Calculations on S on O's site next to Sc on Hf's site in monoclinic HfO2 in P21/c with HSE06 hybrid DFT (remark: S_O–Sc_Hf(+5) may not be converged; a level of S_O–Sc_Hf may be missing) yield a metastable transition level above valence band (+5/+4) of 1.91 eV and a metastable transition level below conduction band (+5/+4) of 3.78 eV.

With r2SCAN meta-GGA, we obtain for the nitrogen-vacancy pair (N_{O}–V_{La}) in hexagonal lanthana in P3̄m1 a metastable transition level above valence band (+3/+2) of 0.61 eV, a metastable transition level above valence band (-1/-2) of 2.06 eV and a metastable transition level above valence band (-2/-3) of 1.72 eV.